Simulation summary

Within PET-OMAD, anharmonic (SCPH) (on a structure that the potential relaxed and DFT didn't), Ag2BaSiTe4 (space group I222) (temperature: 300) is found to have a static frequency of the softest supercell mode at 300 K from SCPH with an MLIP of 14 cm⁻¹, a SCPH static frequency of the lowest cell-doubling phonon at 300 K with an MLIP of 16 cm⁻¹, a static frequency of the lowest-lying zone-centre optic mode, provided it is polar, at 300 K by SCPH with a machine-learning interatomic potential of 18 cm⁻¹, a lattice anharmonicity σ from SCPH calculations at 300 K with a machine-learned force field of 0.38, a vibrational contribution to the free energy at 300 K by SCPH with a machine-learned force field (MLFF) of -69.0 meV atom⁻¹ and a lowest temperature of dynamical stability from SCPH with an MLIP of 0.0 K.
Within PET-OMAD, anharmonic (SCPH) (on a structure that the potential relaxed and DFT didn't), PbBr2 (space group Fm-3m) (temperature: 300) is found to have a static frequency of the softest supercell mode at 300 K from SCPH with an MLIP of 13 cm⁻¹, a SCPH static frequency of the lowest cell-doubling phonon at 300 K with an MLIP of 13 cm⁻¹, a static frequency of the lowest-lying zone-centre optic mode, provided it is polar, at 300 K by SCPH with a machine-learning interatomic potential of 49 cm⁻¹, a lattice anharmonicity σ from SCPH calculations at 300 K with a machine-learned force field of 0.51, a vibrational contribution to the free energy at 300 K by SCPH with a machine-learned force field (MLFF) of -89.6 meV atom⁻¹ and a lowest temperature of dynamical stability from SCPH with an MLIP of 0.0 K.
RbNaNiF6 (space group R3m) (temperature: 300) was studied in PET-OMat, anharmonic (SCPH) (on a structure that the potential relaxed and DFT didn't), where its static frequency of the softest supercell mode at 300 K from SCPH with an MLIP equals -24 cm⁻¹, its SCPH static frequency of the lowest cell-doubling phonon at 300 K with an MLIP equals -24 cm⁻¹, its static frequency of the lowest-lying zone-centre optic mode, provided it is polar, at 300 K by SCPH with a machine-learning interatomic potential equals -5 cm⁻¹ and its lattice anharmonicity σ from SCPH calculations at 300 K with a machine-learned force field equals 0.33.
Within PET-MAD, anharmonic (SCPH), on a structure that the potential relaxed and DFT didn't, Na2Li2Cu2Se3 (space group I-4m2) (temperature: 300) is found to have a static frequency of the softest supercell mode at 300 K from SCPH with an MLIP of 19 cm⁻¹, a SCPH static frequency of the lowest cell-doubling phonon at 300 K with an MLIP of 29 cm⁻¹, a static frequency of the lowest-lying zone-centre optic mode, provided it is polar, at 300 K by SCPH with a machine-learning interatomic potential of 56 cm⁻¹, a lattice anharmonicity σ from SCPH calculations at 300 K with a machine-learned force field of 0.38, a vibrational contribution to the free energy at 300 K by SCPH with a machine-learned force field (MLFF) of -23.8 meV atom⁻¹ and a lowest temperature of dynamical stability from SCPH with an MLIP of 0.0 K.
Th3ScPb3Bi (space group R3m) (temperature: 300) was studied in PET-OMat, anharmonic (SCPH), on a structure that the potential relaxed and DFT didn't, where its static frequency of the softest supercell mode at 300 K from SCPH with an MLIP equals 21 cm⁻¹, its SCPH static frequency of the lowest cell-doubling phonon at 300 K with an MLIP equals 21 cm⁻¹, its lattice anharmonicity σ for thermal plus zero-point displacements at 300 K by SCPH with a machine-learning force field equals 0.21, its vibrational contribution to the free energy at 300 K by SCPH with a machine-learned force field (MLFF) equals -72.5 meV atom⁻¹ and its lowest temperature of dynamical stability from SCPH with an MLIP equals 0.0 K.
CaRh6Si3B (space group P-6m2) (temperature: 300) was studied in PET-OMAD, anharmonic (SCPH), on a structure that the potential relaxed and DFT didn't, where its static frequency of the softest supercell mode at 300 K from SCPH with an MLIP equals 48 cm⁻¹, its SCPH static frequency of the lowest cell-doubling phonon at 300 K with an MLIP equals 48 cm⁻¹, its lattice anharmonicity σ from SCPH calculations at 300 K with a machine-learned force field equals 0.21, its vibrational contribution to the free energy at 300 K by SCPH with a machine-learned force field (MLFF) equals 3.2 meV atom⁻¹ and its lowest temperature of dynamical stability from SCPH with an MLIP equals 0.0 K.
RbBiTe2 (space group R-3m) (temperature: 300) was studied in PET-OMAD, anharmonic (SCPH) (on a structure that the potential relaxed and DFT didn't), where its static frequency of the softest supercell mode at 300 K from SCPH with an MLIP equals 21 cm⁻¹, its SCPH static frequency of the lowest cell-doubling phonon at 300 K with an MLIP equals 21 cm⁻¹, its static frequency of the lowest-lying zone-centre optic mode, provided it is polar, at 300 K by SCPH with a machine-learning interatomic potential equals 51 cm⁻¹, its lattice anharmonicity σ from SCPH calculations at 300 K with a machine-learned force field equals 0.31, its vibrational contribution to the free energy at 300 K by SCPH with a machine-learned force field (MLFF) equals -84.8 meV atom⁻¹ and its lowest temperature of dynamical stability from SCPH with an MLIP equals 0.0 K.
Within PET-OMAD, anharmonic (SCPH) (on a structure that the potential relaxed and DFT didn't), Cs2MgSiO4 (space group F-43m) (temperature: 300) is found to have a static frequency of the softest supercell mode at 300 K from SCPH with an MLIP of -14 cm⁻¹, a SCPH static frequency of the lowest cell-doubling phonon at 300 K with an MLIP of -8 cm⁻¹, a lattice anharmonicity σ from SCPH calculations at 300 K with a machine-learned force field of 0.29, a vibrational contribution to the free energy at 300 K by SCPH with a machine-learned force field (MLFF) of 9.6 meV atom⁻¹ and a lowest temperature of dynamical stability from SCPH with an MLIP of 340 K.
Within PET-MAD, anharmonic (SCPH), on a structure that the potential relaxed and DFT didn't, BPO4 (space group I-4) (temperature: 300) is found to have a static frequency of the softest supercell mode at 300 K from SCPH with an MLIP of 86 cm⁻¹, a SCPH static frequency of the lowest cell-doubling phonon at 300 K with an MLIP of 93 cm⁻¹, a static frequency of the lowest-lying zone-centre optic mode, provided it is polar, at 300 K by SCPH with a machine-learning interatomic potential of 229 cm⁻¹, a lattice anharmonicity σ from SCPH calculations at 300 K with a machine-learned force field of 0.20, a vibrational contribution to the free energy at 300 K by SCPH with a machine-learned force field (MLFF) of 104.5 meV atom⁻¹ and a lowest temperature of dynamical stability from SCPH with an MLIP of 0.0 K.
zirconium monogermanide (ZrGe) (space group Cmcm) (temperature: 300) was studied in PET-OMAD, anharmonic (SCPH), on a structure that the potential relaxed and DFT didn't, where its static frequency of the softest supercell mode at 300 K from SCPH with an MLIP equals 62 cm⁻¹, its SCPH static frequency of the lowest cell-doubling phonon at 300 K with an MLIP equals 67 cm⁻¹, its lattice anharmonicity σ for thermal plus zero-point displacements at 300 K by SCPH with a machine-learning force field equals 0.16, its vibrational contribution to the free energy at 300 K by SCPH with a machine-learned force field (MLFF) equals -15.9 meV atom⁻¹ and its lowest temperature of dynamical stability from SCPH with an MLIP equals 0.0 K.
Th2HgP2O2 (space group P4_2/nmc) (temperature: 300) was studied in PET-OMat, anharmonic (SCPH), on a structure that the potential relaxed and DFT didn't, where its static frequency of the softest supercell mode at 300 K from SCPH with an MLIP equals 20 cm⁻¹, its SCPH static frequency of the lowest cell-doubling phonon at 300 K with an MLIP equals 20 cm⁻¹, its static frequency of the lowest-lying zone-centre optic mode, provided it is polar, at 300 K by SCPH with a machine-learning interatomic potential equals 33 cm⁻¹, its lattice anharmonicity σ from SCPH calculations at 300 K with a machine-learned force field equals 0.23, its vibrational contribution to the free energy at 300 K by SCPH with a machine-learned force field (MLFF) equals -11.7 meV atom⁻¹ and its lowest temperature of dynamical stability from SCPH with an MLIP equals 0.0 K.
potassium calcium fluoride (KCaF3) (space group R-3c) (temperature: 300) was studied in PET-OMAD, anharmonic (SCPH) (on a structure that the potential relaxed and DFT didn't), where its static frequency of the softest supercell mode at 300 K from SCPH with an MLIP equals 28 cm⁻¹, its SCPH static frequency of the lowest cell-doubling phonon at 300 K with an MLIP equals 39 cm⁻¹, its lattice anharmonicity σ from SCPH calculations at 300 K with a machine-learned force field equals 0.35, its vibrational contribution to the free energy at 300 K by SCPH with a machine-learned force field (MLFF) equals -16.6 meV atom⁻¹ and its lowest temperature of dynamical stability from SCPH with an MLIP equals 120 K.